Computed values

A sheet of Sn4Se5S3 (space group Cm) (1 layer) was studied in SCAN (remark: doubtful: it includes the strain energy of another functional's geometry), where its energy of formation equals -0.37 eV per atom.